DFT results

Crystal	Symmetry	Case	Functional	Remark	Result
Hf3Nb3Si2	R32	1 + 1 superlattice	r²SCAN	-	near-Fermi-level density of states (DOS, window half-width ≈ 0.4 eV) 1.075 states/eV per atom
ordered In2Se0.5S0.5	R3m, rhombohedral	1/1 SL	PBEsol	-	mean atomic volume 25.2 Å3/atom
BaSr2TeS2	Cc, monoclinic	-	PBEsol	-	ΔEf -1.99 eV/atom
intermetallic La4Pd4CuAg	Pmma, orthorhombic	2/2 SL	PET-OMat-S (machine-learned potential)	-	bulk modulus B 59 GPa
LiCuGeSe3	P1, triclinic	2/2 SL	LDA	doubtful: it includes the strain energy of another functional's geometry	ΔEf -0.43 eV/atom
LaAsTe	Pnma, orthorhombic	-	HSE06	doubtful: it includes the strain energy of another functional's geometry	ΔEf -1.47 eV/atom
GeP	-	two-dimensional (2D) nanosheet, bilayer, 0° twist, P atop P	HSE06+D3	-	computed lowest direct band-gap energy E_dir 2.741 eV; interlayer binding energy of the bilayer 0.139 J/m2
intermetallic Ir2Co3Ni3	Pmn21, orthorhombic	2/2 SL	HSE12s	-	computed Eg 0.00 eV
intermetallic TaV5	P-3m1, trigonal	-	revTPSS	doubtful: it includes the strain energy of another functional's geometry	ΔEf 0.04 eV/atom
Cs2MnCdBr6	P-3m1	1 + 1 superlattice	LDA+U	doubtful	harmonic mean of the directional hole effective masses 0.856 m0
intermetallic Rh2PtAl4	R-3m, rhombohedral	-	LDA	doubtful: it includes the strain energy of another functional's geometry	ΔEf -0.95 eV/atom
lithium manganese chloride (Li2MnCl4)	Cmmm, orthorhombic	-	SevenNet-l3i5 (machine-learned potential)	-	θD from elastic constants 286.6 K
hafnium cobalt antimonide (Hf2CoSb)	P21/m, monoclinic	-	BEEF-vdW	doubtful: it includes the strain energy of another functional's geometry	ΔEf -0.44 eV/atom
Ni3GeTe2	-	two-dimensional (2D) nanosheet	r²SCAN+D3(BJ)	-	cell parameter a 3.898 Å; ⟨dNN⟩ 2.462 Å; thickness excluding van der Waals radii 5.153 Å
ordered Fe2TiSi0.5Ge0.5	P4/mmm, tetragonal	1/1 SL	SCAN+rVV10	doubtful	electron effective mass 1.42 m0
intermetallic Nb3Tl	Pm-3n, cubic	-	PBEsol+DMFT	-	largest persistent d-electron local moment in the paramagnet 0.197 Bohr magnetons; largest instantaneous d-shell magnetic moment 1.754 Bohr magnetons; mass enhancement factor 1.153
palladium lead selenide (PdPbSe)	Pca21, orthorhombic	-	r²SCAN	-	ΔEf -0.43 eV/atom
intermetallic Cu2AgIn	Pmmn, orthorhombic	-	PBEsol	-	ΔEf 0.01 eV/atom
TiNbCo4	Pmma	2 + 2 superlattice	PBEsol+SOC	-	net magnetization 0.28 μ_B/atom
zirconium platinum cobalt silicide (Zr2PtCo3Si4)	P-4m2, tetragonal	-	MACE-MPA-0 (machine-learned potential)	-	ΔEf -0.82 eV/atom
EuLiTeF	P4/nmm, tetragonal	-	PBEsol0	-	maximum atom-resolved spin moment 6.861 Bohr magnetons
francium cadmium arsenide (FrCdAs)	P-6m2, hexagonal	-	HSE06	-	c44 9.73 GPa; highest phonon frequency at q = 0 for the cell used in the calculation 184.8 cm-1; Poisson's ratio (Hill) 0.248; longitudinal wave velocity of the polycrystalline aggregate 2.754 km s⁻¹; speed of sound (shear waves, polycrystal) 1.594 km s⁻¹; θD from elastic constants 158.6 K
delafossite AgScO2	-	-	r²SCAN	-	electron effective mass 0.60 m0
CdGeN2	I-42d, tetragonal	-	LDA	doubtful	harmonic mean of the directional hole effective masses 0.307 m0
BaAuAs	P63/mmc	-	optPBE-vdW	-	reflectivity at 589 nm 52.50 %; refractive index n (λ = 589 nm) 3.599; extinction coefficient κ (λ = 589 nm) 3.026; refractive index n (λ = 193 nm) 1.492; extinction coefficient κ (λ = 193 nm) 1.780
ordered Hg0.5Cd0.5S0.5Te0.5	R3m, rhombohedral	-	PBEsol+D3(BJ)	doubtful: it includes the strain energy of another functional's geometry	ΔEf -0.26 eV/atom
TiRh2Si	I4/mmm	-	PBEsol	-	mean atomic volume 13.4 Å3/atom
ZrSeTe	P-3m1, trigonal	-	r²SCAN+D3(BJ)	-	cell parameter a 3.889 Å; unit cell dimension c 12.95 Å; mass density 5.830 g cm⁻³; ⟨dNN⟩ 2.759 Å; mean separation ⟨d⟩ between zirconium and its 6 closest neighbors 2.797 Å
TiGeO4	I41/amd, tetragonal	-	TM	-	electron effective mass 3.12 m0
USTe	P4/nmm, tetragonal	-	SevenNet-l3i5 (machine-learned potential)	-	mean atomic volume 25.6 Å3/atom
BaSrAg4Al2	C2/m	2 + 2 superlattice	PBEsol	-	mean atomic volume 24.0 Å3/atom
ordered CsCdP0.5Sb0.5	P4mm, tetragonal	-	r²SCAN	-	mass density 5.327 g cm⁻³; ⟨dNN⟩ 3.119 Å; cell parameter a 4.756 Å; unit cell dimension c 8.867 Å; mean separation ⟨d⟩ between antimony and its 4 closest neighbors 2.940 Å